Ta$_{2}$Fe$_{3}$Rh (P6$_{3}$/mmc, no. 194) / r²SCAN / d$_{NN}$(Fe–Fe): 2.35 Å / nearest-neighbour Fe–Rh distance: 2.50 Å / nearest-neighbour Ta–Fe distance: 2.84 Å
Y$_{4}$Au$_{3}$Ge (Pmm2, no. 25) / r²SCAN / electric field gradient V$_{zz}$ at Ge: -4.41 ×10²¹ V/m² / Ge-site field-gradient asymmetry parameter: 0.12 / absolute value of eQV_zz/h at the germanium nucleus: 20.9 MHz / highest NQR transition frequency for Ge: 3.48 MHz